Calculated properties

formula & system & functional & remark & N↑ − N↓ in the atom's Voronoi cell [electrons] \\
\hline
ferroelectric orthorhombic hafnium oxide & yttrium-on-hafnium substitution neighboring an yttrium-on-hafnium substitution, charge -1, spin 1/2, about C1 symmetry, nucleus: Hf with 7 O at 2.05 to 2.21 Å, 2.12 Å from the atom with the most spin & r2SCAN on HSE06 geometries & this charge is never the stable one; the electron may be partly the host's own & -0.012 \\